According to DFT-LDA, InCdRh (Imma) has a density of states within about 0.4 eV of the Fermi level of 0.349 states/eV per atom and an energy of mixing from RhIn2 and RhCd2 in the I4/mcm structure of -48.14 meV/atom.